DFT results

BEEF-vdW gives calcite-type cobaltous carbonate an effective isotropic shear modulus μ of 48.4 GPa, a Young's modulus of a randomly oriented polycrystal of 126 GPa, an effective isotropic Poisson ratio of 0.299, a C$_{11}$ of 210 GPa, a C$_{12}$ of 94.3 GPa and a C$_{13}$ of 60.4 GPa.